1. orthorhombic BaTe₂ (barium ditelluride) (Pnma), (210) slab, outermost layer Ba, subsurface 2 Te, from the bulk band edges: HSE06 electron affinity 3.4 eV
2. Ti3Sn7O20 (Cmmm), Sn on Ti's site, site 2a at 0 0 0, in the growth that favours it most: r²SCAN with HSE06 band edges (remark: Its formation energy is below zero at every Fermi level, so either the crystal takes up this defect in bulk, or a competing phase that would limit it isn't listed) formation energy with Fermi level at valence band top (charge 0) -0.25 eV
3. monoclinic Lu(NO₃)(OH)₂ (P2₁): HSE06 calculated layer band gap 5.92 eV
4. BiRuSe (P21/c), S on Se's site, in the growth that favours it most: r²SCAN with HSE06 band edges formation energy with Fermi level in mid gap 0.14 eV
5. monoclinic TiSnO₄ (Cm), F at the O position (F(O)), 2a site at x = 0.12, y = 0, z = 0.78, growth conditions giving the lowest defect formation energy: r²SCAN with HSE06 band edges (remark: further charges may be stable) formation energy with Fermi level in mid gap -1.01 eV
6. hexagonal SmRhSn (P-62m), Bi at infinite dilution: r²SCAN (remark: it replaces Sn; with a chemical potential of -1.19 eV for the replaced atom) heat of solution from its element -0.99 eV
7. CuSc₀.₉Al₀.₁O₂ (R-3m), randomly substituted solid solution: HSE06 gaps to the conduction edge at other points (near k = (0.46, 0, 1.02)) 3.64 eV, gaps to the conduction edge at other points (near k = (0.42, 0.13, 0.89)) 3.90 eV, gaps to the conduction edge at other points (Γ) 3.95 eV
8. orthorhombic K₂PdS₂ (010) (Immm), outermost layer S, subsurface K₂Pd: r²SCAN outer atoms move out from slab middle (S) -0.17 Å